Simulation summary

RPBE at r2SCAN's lattice run on silicon (Si), carbon–tellurium defect pair (Cᵢ–Te_Si), charge +2, C1 symmetry, local vibrational mode: the highest of 5, mainly a stretch of Si-C finished: harmonic wavenumber (64-site cell, one k-point) = 855 cm-1
r2SCAN+rVV10 run on amorphous SiO2 with 4.1 OH per nm², band of the O-H stretch of weakly hydrogen-bonded OH bonded to Si (one mode per cell) at the reacting site before the step O-H* + O-Hf(NEtMe)3* → (O)2Hf(NEtMe)2* + HNEtMe (earlier: Hf(NEtMe)4 binds at O-H and loses NEtMe as HNEtMe), 1.5 nm² cell (remark: such values missed their lab check in r2SCAN+rVV10; one small patch, and a learned potential made the glass) finished: harmonic wavenumber = 3735 cm-1, harmonic wavenumber with D in place of H = 2719 cm-1